Simulation summary

We ran r²SCAN on ordered RuAs0.5P1.5 (space group #6) and found that its average LO phonon energy is 44 meV.

When Zn3GaAlSe6 (space group #146) is calculated with r²SCAN, the average LO phonon energy is 29 meV.

When Ag3NSeO3 (space group #161) is calculated with r²SCAN, the average LO phonon energy is 30 meV.

When CaTa4O11 (space group #182) is calculated with r²SCAN, the average LO phonon energy is 80 meV.